First-principles data

zero-bias MIM junction of FE HfO2(001) (Pca2_1) with Nb(110) on both sides, 8 cation monolayers, bcc niobium epitaxially strained to the film, atomically sharp interfaces, single domain, P measured from cubic fluorite
functional: PBEsol on r2SCAN+rVV10 geometries
remark: not checked against measurements
E⊥ in the film (normal to the film plane, negative if opposing P): 1.2 MV/cm